Q: What does DFT-LDA give for Ca2Au3Bi (space group P6/mmm) (remark: doubtful)?
A: The N(E) within ~0.4 eV of EF is 0.378 states/eV per atom.

Q: What does DFT-LDA give for the (100) surface of SrNiSi3 (space group I4mm) (10.4-Å-thick slab) (remark: doubtful: it includes the strain energy of another functional's geometry)?
A: The surface formation energy is 1.16 J/m².

Q: What does HSE06 hybrid DFT give for the (010) surface of RbAgH2Br4 (space group I222) (8.1-Å-thick slab)?
A: The film thickness (nucleus to nucleus) is 7.227 Å and the shortest interatomic distance is 1.490 Å.

Q: What does DFT (PBEsol) give for neutral Fe on the Ga site in FeGa4 (space group Im-3m) (25-atom simulation cell)?
A: The N(E) within ~0.4 eV of EF is 0.581 states/eV per atom, the spin polarization ratio near the Fermi energy is 3.73 %, the M_tot per cell is 5.442 Bohr magnetons and the largest single-site spin moment (m_max) is 1.895 Bohr magnetons.

Q: What does r2SCAN+rVV10 give for IrCo3Te8 (space group C2/m)?
A: The a is 11.01 Å, the lattice parameter b is 7.600 Å, the c lattice constant is 8.587 Å, the ρ_calc is 8.367 g/cm^3, the mean nearest-neighbour distance is 2.551 Å and the lattice parameter β (conventional cell) is 129.9 deg.

Task: estimate the HSE06 hybrid DFT result for CdHg4ZnS6 (space group Cm).
Answer: a 7.136 Å, lattice parameter b 12.37 Å, c lattice constant 7.140 Å, ρ_calc 6.552 g/cm^3, mean nearest-neighbour distance 2.471 Å and lattice parameter β (conventional cell) 109.4 deg

Q: What does r2SCAN meta-GGA give for a (11-20)-cut slab of Ga4BP4Sb (approximately 8 Å thick, indexed in the ordered unit cell, with As on the outermost P sites)?
A: The ionization energy is 4.94 eV.

Task: estimate the PBEsol+DMFT result for V3Ga2N (space group P4_132).
Answer: maximum PM-phase persistent d-shell moment 0.229 Bohr magnetons and largest instantaneous d-shell magnetic moment 1.843 Bohr magnetons

Q: What does r2SCAN meta-GGA give for Ni incorporated on the Cu sublattice (site 3 of 3) in Mg3IrCu2 (space group P-3m1) (1 of 12 replaced)?
A: The a is 4.378 Å, the c lattice constant is 10.76 Å, the ⟨d⟩ from the doped site to its 14 NNs is 2.845 Å and the volumetric strain based on volume per atom is -0.489 %.

Task: estimate the SevenNet-l3i5 (machine-learned potential) result for FePdAl2 (space group P4/mmm).
Answer: cell volume per atom 13.0 Å3/atom

Task: estimate the LAK result for Cr2C (dichromium carbide) (space group I4/mcm).
Answer: N(E) within ~0.4 eV of EF 0.778 states/eV per atom

Q: What does r2SCAN meta-GGA give for a neutral Te vacancy (site 4 of 4) in MgCd7Te8 (space group Fmm2) (32-atom simulation cell, with respect to the elemental phases)?
A: The ΔEf is 3.09 eV.

Q: What does HSE06 hybrid DFT give for BaScCuSe3 (space group P21/m)?
A: The calculated largest spacing between adjacent energy levels near the Fermi level is 1.320 eV and the calculated electronic gap between occupied and empty levels is 1.320 eV.

Task: estimate the r2SCAN+D3(BJ) result for Na incorporated on the Sr sublattice in SrBi2O4 (space group C2/m) (1 of 4 replaced).
Answer: M_tot per cell 1 Bohr magnetons and largest single-site spin moment (m_max) 0.432 Bohr magnetons

Q: What does DFT (PBEsol) give for the (100) surface of SrAuBi2 (space group P4/nmm) (7.1-Å-thick slab)?
A: The work function φ is 3.46 eV.

Q: What does PET-OMAD-S (machine-learned potential) give for Bi substituting for Mo (site 1 of 2) in TaWMo2Se8 (space group Cm) (1 in 4) (remark: doubtful: it includes the strain energy of another functional's geometry)?
A: The substitution energy is 4.66 eV.

Task: estimate the PBEsol+DMFT result for a (110)-cut slab of Zr3Fe2Rh (parent-cubic {110} orientation, with a thickness of about 9 Å).
Answer: maximum PM-phase persistent d-shell moment 0.382 Bohr magnetons, largest instantaneous d-shell magnetic moment 1.810 Bohr magnetons and m*/m_band 1.329

Q: What does r2SCAN meta-GGA give for Sn incorporated on the Al sublattice (site 6 of 6) in Al6PAsSb4 (space group P1) (1 of 24 replaced)?
A: The a is 4.266 Å, the lattice parameter b is 8.476 Å, the c lattice constant is 9.431 Å, the ⟨d⟩ from the doped site to its 4 NNs is 2.748 Å and the volumetric strain based on volume per atom is 1.202 %.

Task: estimate the DFT-LDA result for a substitutional Pb dopant in Al (aluminum) (space group I4/mmm) (1 of 36 replaced).
Answer: N(E) within ~0.4 eV of EF 0.395 states/eV per atom

Task: estimate the HSE06 hybrid DFT result for CsK2OCl (space group P4/mbm).
Answer: bulk modulus B0 20 GPa

Q: What does r2SCAN meta-GGA give for Si incorporated on the Al sublattice (site 1 of 4) in Ag5Cu2Al7 (space group P-6m2) (doped with 14.3% silicon) (remark: doubtful: the cells may differ in a second way, such as a distortion that only some of them made, so their differences needn't come from the stated change)?
A: The a is 2.885 Å, the c lattice constant is 30.12 Å, the ⟨d⟩ from the doped site to its 12 NNs is 2.766 Å and the volumetric strain based on volume per atom is -0.415 %.

Task: estimate the MS1 result for the (001) surface of FePt2 (space group I4/mmm) (11.3-Å-thick slab).
Answer: magnetic moment per atom 1.30 μB per atom

Q: What does HSE06 hybrid DFT give for the (11-20) surface of MgCd4Te5 (space group R3m) (6.9-Å-thick slab)?
A: The ionization energy is 5.82 eV.

Q: What does DFT (PBEsol) give for In2Sn7 (space group P-31m)?
A: The a is 5.688 Å, the c lattice constant is 8.493 Å, the ρ_calc is 7.401 g/cm^3, the mean nearest-neighbour distance is 3.276 Å and the shortest interatomic distance is 3.271 Å.